Simulation summary

compound; symmetry; functional; result; measured
Na2BaBi2O5; P1; r²SCAN+rVV10; "calculated density 6.70 g/cm³; E_compound − E_competing phases 50 meV per atom; cohesive energy (E_coh) 4.17 eV atom⁻¹"; -
Ag₂CrO₄; Fd3̄m; r²SCAN+U; "calculated density 6.06 g/cm³; E_compound − E_competing phases -54 meV per atom"; Ag2CrO4 (Pnma): density = 5.62 g/cm³ (298 K)